Calculated properties

Compound, Symmetry, System, Theory, Remark, Result
rutile O2Ti, "P42/mnm, no. 136", "Ti-site vanadium, charge -1, spin 1, about D2h symmetry, nucleus: Ti with 6 O at 1.89 to 2.00 Å, 2.92 Å from the atom with the most spin, mean of 2 alike", r2SCAN on HSE06 geometries, not checked against measurements, quadrupole coupling constant eQV_zz/h for titanium-47 18.4 MHz
amorphous In-Ga oxide (In:Ga = 1:2), -, "H atom (neighbours Ga at 1.62 Å (which has 4 O), Ga at 1.93 Å (5 O); nearest O at 2.44 and 2.59 Å) at an O vacancy holding one H (charge 0; as H on metal; the missing O was bonded to 3 Ga; nearest metals Ga at 1.6 Å, Ga at 2.2 Å, Ga at 2.6 Å, Ga at 2.8 Å and Ga at 3.1 Å)", LAK on r2SCAN geometries, a learned potential made the glass; this form is never the stable one in HSE06, s contribution to the local spin moment in the PAW sphere 0.006 electrons
HfO4Zr, "P21, no. 4", "Au_i, alloy with an ordered atomic arrangement", G0W0 from r2SCAN + r2SCAN relaxation energies, "a lower state may be missing; spin-orbit coupling matters here, and is left out; less sure for a partly filled d or f shell; the carriers may be the host's own; the host's gap may be too narrow; not converged with the cell's size; not checked against measurements", (+/3+) level relative to the valence band maximum 1.50 eV; (-/+) level relative to the valence band maximum 3.36 eV
near-interface interstitial H atom in the Al2O3-on-Al0.25Ga0.75N(0001) stack, -, "5.0 Å into the Al0.25Ga0.75N from interface 2, the N face, (000-1), of Al0.25Ga0.75N against Al2O3, bonded to 1 N at charge +1, bonded to 2 Al + 1 Ga at charge -1, Fermi level at the VBM of Al0.25Ga0.75N, against H2 molecules", r²SCAN, one site in one model; not checked against measurements, formation energy for a defect charge of +1 -0.85 eV; formation energy for a defect charge of 0 2.85 eV; formation energy for a defect charge of -1 4.25 eV
bare Ni(111) surface, -, "band of the antisymmetric Mo-O stretch of O bonded to Mo and Ni (one mode per cell) at the reacting site after the step MoO2Cl2 → MoO2Cl* + Cl*, 0.8 nm² supercell", PBEsol, such values missed their lab check in r2SCAN+rVV10; the product may have lower forms, harmonic wavenumber 795 cm-1
O on C's site with added H near the interface of SiO2 on 4H-SiC(11-20), -, 2.5 Å into the 4H-SiC from interface 1, HISS, one site in one model; shallow levels aren't counted; includes a wider rearrangement of the stack, stable charge state in the p-type limit (EF at the top of the 4H-SiC valence band) 2 e; stable defect charge in the n-type limit (EF = E_CBM) of 4H-SiC -1 e
intact Si–O bond near the amorphous Al2O3/amorphous SiO2 interface, -, "0.4 Å into the amorphous Al2O3 from interface 1, total charge 0, reaction: Si-O + HF → Si-F + H-O", r2SCAN+rVV10, one path at one site in one model; an end point may not be fully relaxed; not checked against measurements, forward activation energy 1.96 eV; reverse reaction barrier 0.77 eV; energy of the final state relative to the initial state 1.19 eV
monoclinic HfO2, P21/c, "Y on Hf's site next to interstitial Li, charge +1, spin 1/2, about C1 symmetry, nucleus: Hf with 7 O at 2.04 to 2.20 Å, 2.1 Å from the atom with the most spin", DD-PBE0 on HSE06 geometries, "a lower, rearranged state exists", spin-up minus spin-down electron count in the atom's Voronoi cell -0.017 electrons
α-Al2O3, R-3c, "Ca on Al's site next to a vacancy of O, charge +2, spin 1/2, about C1 symmetry, nucleus: Al with 6 O at 1.85 to 1.95 Å, 1.94 Å from the atom with the most spin", HSE06, the isotropic part lacks core polarization, isotropic ²⁷Al HFCC -16.2 MHz; ²⁷Al anisotropic hyperfine constant b (A∥ = a + 2b) 1.06 MHz
antipolar orthorhombic Pbca HfO2 with a cerium cation fraction of 12.5%, -, "on a (001) polar-phase template at 0% epitaxial strain, in its own energetically favored orientation, one Hf28Ce4O64 quasirandom configuration", r2SCAN+rVV10, not checked against measurements, calculated bandgap energy (counting any defect levels) 2.39 eV
4H-SiC, P63mc, "As on Si's site next to Cl on C's site, 4H polytype, charge 0, on the Si site with 4 C at 1.89 to 1.90 Å and the C site with 4 Si at 1.88 to 1.90 Å, atom: Si with 3 C at 1.85 Å and 3 Si at 2.48 to 2.50 Å, 2.6 Å from the defect", PBEsol ΔSCF on r2SCAN geometries, such values missed their lab check; the frozen core may make Si's shifts 10 to 20% too large, ΔEB(Si 2p) relative to the same site in the perfect lattice -0.94 eV; Si 2p binding energy minus its site-averaged value in the defect-free lattice -0.96 eV
"H-precovered InN(0001), reaction site excepted", -, "reaction NH2* + H* → NH3(g) (recombinative desorption) at two neighbouring top atoms (In-NH2 and In-H), three-quarters of the surface atoms H-terminated, A = 1.30 nm² per cell", HSE06-D3(BJ)//r2SCAN+rVV10, not checked against measurements; the surface rearranged as it relaxed, ΔE_rxn (separated products) 1.35 eV
vacuum-separated ZrO2 (001) slab containing 6 cation planes and constructed from the non-centrosymmetric orthorhombic structure (space group Pca2_1), -, "c-axis polarization, (1×2) surface cell, passivated with 2 OH⁻ at the positive polar face and 2 H⁺ at the negative polar face, 1 Ce on Zr sites in a 53 Å² cell, dopants mid-film", PBEsol on r2SCAN+rVV10 geometries, not checked against measurements; sensitive to the arrangement of H; its sign can depend on which middle layer the dopants took, ΔE_vac(doped) − ΔE_vac(undoped) with ΔE_vac taken as positive minus negative polar face 0.20 eV
a-In–Ga–Zn–O with cation ratio In:Ga:Zn = 1:3:6, -, "O atom (bonded to 1 In, 1 Ga and 1 Zn; 2.98 Å from the defect) at an O vacancy holding one H (charge +1; as H on metal; the missing O was bonded to 1 Ga and 3 Zn; nearest metals Ga at 1.7 Å, Zn at 2.0 Å, Zn at 2.1 Å, Zn at 2.6 Å and Zn at 3.4 Å)", r²SCAN, "not checked against measurements; a learned potential made the glass; without the cell's charged background, about 0.2 eV higher per unit of positive charge; with the core hole its sign may differ", initial-state chemical shift of the O 1s binding energy from its mean in the defect-free film -0.16 eV; defect-induced initial-state shift in the O 1s binding energy of the same atom -0.11 eV
Ge(111):H (1 H per top Ge), -, "etch step (*Ge)GeHF2 + HCl(g) → *GeH + GeHClF2(g) (HCl breaking the last Ge-Ge back bond), 1.25 nm² supercell", HSE06-D3(BJ)//r2SCAN+rVV10 with a ωB97M-V cluster correction, not checked against measurements, reactant adsorption energy (negative if bound) -0.26 eV; E(separated products) − E(separated reactants) 0.04 eV; E(adsorbed products) − E(separated reactants) -0.20 eV; desorption energy of the gas-phase product 0.23 eV
Cl loss from MoOCl4* to give MoOCl3* and Cl* on the Si-terminated (112) facet of tetragonal-phase MoSi2 already carrying 5.6 I adatoms per nm², -, 1.24 nm² surface supercell, RPBE//rev-vdW-DF2, "the surface itself rearranges; the layer rearranges into a higher form than its reference, and a lower one may exist; the search may have missed a lower arrangement of the layer; it binds differently on the clean surface", "ETS(covered) − ETS(clean), both relative to the gas phase 2.32 eV"
gaseous Cr(CO)4(PF3)⁺, -, "doublet, cation of: tetracarbonyl(trifluorophosphine)chromium", r2SCAN-D4//ωB97X-D3(BJ), a ground state's spin is unsure, relative electronic energy of the quartet state (doublet = 0) 0.27 eV
GaAlAs2 (P-4m2) with Si on 6.25% of the Ga sites (6.8×10²⁰ cm⁻³), -, "ordered alloy, periodic array of neutral dopants, at the undoped r2SCAN lattice, no spin-orbit coupling", TASK on r2SCAN geometries, the same calculation in HSE06 missed its lab check; the sampled k-points may miss some valleys, "electron effective mass from the plasma frequency (undoped host in jellium, same n) 0.337 m₀; bare plasma frequency ωp of the dopant-free host with equally many electrons in jellium 1.67 eV"
a Ga vacancy near the interface of Si3N4 on the polar faces of Al0.25Ga0.75N, -, "5.8 Å into the Al0.25Ga0.75N from interface 1, the metal face, (0001), of Al0.25Ga0.75N against Si3N4, at a site bonded to 4 N, Fermi level at the VBM of Al0.25Ga0.75N, against α-Ga", HISS, one site in one model; a hybrid's energy for a metal is a doubtful reference; not checked against measurements, formation energy for a defect charge of 0 8.11 eV; formation energy for a defect charge of -1 10.00 eV; formation energy for a defect charge of -2 12.47 eV; formation energy for a defect charge of -3 15.43 eV
O-modified W(110) (1.2 O nm⁻² added to the bare surface), -, "recoil ejection of W from the surface, 0 K, 0.85 nm² cell, W kicked outward along the normal, 10 W-W and 1 W-O bonds to the surface, 1.16 Å below the topmost atom", r2SCAN molecular dynamics, "this method missed its lab check on differences between elements' cohesive energies; the free atom's calculated spin isn't the real one's; it probably has to squeeze past another atom; from the kinematics of one elastic head-on hit from behind, so not a sputtering threshold", binary-collision lower limit on the He ion energy needed for the threshold recoil 130 eV; binary-collision lower limit on the Ne ion energy needed for the threshold recoil 30.4 eV; binary-collision lower limit on the Ar ion energy needed for the threshold recoil 18.5 eV; binary-collision lower limit on the Kr ion energy needed for the threshold recoil 12.6 eV; binary-collision lower limit on the Xe ion energy needed for the threshold recoil 11.2 eV; threshold incident electron energy Eth for knock-on ejection 580 keV
"clean NiSi(010) (Pnma setting, b the shortest axis)", -, "C atom (bonded to 3 H and C; one of 6 alike) of intact adsorbed SiH2(NHtBu)2, 0.44 nm⁻² coverage", r2SCAN on r2SCAN+rVV10 geometries, "the thin slab distorts; the surface is metastable, as it has a lower form; the hole is probably overscreened in this small cell", "final-state partial charge on C from Bader analysis, including the charge of the core hole -1.11 e; adsorbate Bader electron gain in the core-hole state (overstates charge transfer) 0.39"
a-Si3N4 with F and NH after structural rearrangement, -, "one impact of a neutral 50 eV Ar atom, incident at 75° from the normal, on a line that passes 1.95 Å from F 0.4 Å below the top and 1.99 Å from H 0.7 Å above the top, slab at 0 K, depths below the host's highest atom, negative above it", r2SCAN molecular dynamics, "one trajectory, not a mean; a learned potential made the glass", nearest-neighbor distance dNN of the projectile at 25.9 fs 3.23 Å; nearest-neighbor distance dNN of the projectile at 30.1 fs 2.98 Å; nearest-neighbor distance dNN of the projectile at 55.5 fs 2.87 Å; nearest-neighbor distance dNN of the projectile at 76.8 fs 1.64 Å; nearest-neighbor distance dNN of the projectile at 100.2 fs 2.18 Å; nearest-neighbor distance dNN of the projectile at 127.9 fs 3.29 Å
amorphous GaZnO_x (Ga/Zn = 2/1), -, "Ga atom (neighbours O at 1.82, 1.82, 1.84 and 1.97 Å; nearest metal Zn at 3.06 Å; 5.07 Å from the defect) at an O vacancy holding one H (charge 0; as H on metal; the missing O was bonded to 2 Ga and 1 Zn; nearest metals Ga at 1.8 Å, Zn at 2.0 Å, Ga at 2.4 Å, Ga at 2.6 Å and Zn at 3.2 Å)", HSE06 on r2SCAN geometries, a learned potential made the glass; it may ionize in a larger cell; this form is never the stable one in HSE06, s contribution to the local spin moment in the PAW sphere 0.005 electrons; l = 1 projected spin population in the atom's PAW augmentation sphere 0.004 electrons; atomic d spin population ρd within the PAW radius 0.001 electrons
free-standing (111) slab of cubic (Fm-3m) ZrO2 with 5 cation layers, -, each face with 2 O exchanged for NH per 45 Å², PBEsol on r2SCAN+rVV10 geometries, not checked against measurements, energy of the parent bulk crystal relative to the bulk monoclinic (P21/c) phase 143.3 meV per cation